First-principles data

At the r²SCAN level, ScNiRuIn (#216) shows an unscreened free-electron (Drude) plasma energy of 3.03 eV, a lowest plasmon excitation energy of 13.61 eV, a fraction of incident sunlight absorbed by an opaque specimen of 44 %, a daylight transmission at 10 nm thickness of 29 % and a ⟨ε2^inter⟩ (800–2500 nm) of 44. According to r²SCAN, La2Zn3Ge4 (#64) has an interband ε2 at 0.5 eV of 78, an interband ε2 at 0.75 eV of 38, an interband ε2 at 1 eV of 28, an interband ε2 at 1.25 eV of 30, an interband ε2 at 1.5 eV of 30 and an interband ε2 at 2 eV of 25. At the r²SCAN level, MgZnGa3 (P21/m) shows a plasma energy ħω_p of 7.08 eV, a root mean square (RMS) electron velocity on the Fermi surface of 10.3 ×10⁵ m/s, a bulk resistivity × electron mean free path of 10.5 ×10⁻¹⁶ Ω m², a lowest plasma frequency ωp of 6.23 eV, a maximum plasma frequency of 8.07 eV and a resistivity–mean free path product along the best axis of 8.40 ×10⁻¹⁶ Ω m². According to r²SCAN with spin–orbit coupling, Sr2Ca2Bi2O (#139) has a spin-orbit-induced spin splitting in the valence band of 0.00 meV, a k-linear spin-splitting coefficient of the valence band of 0.00 eV Å, a conduction-band spin splitting of 0.00 meV and a CB spin-splitting coefficient α of 0.00 eV Å.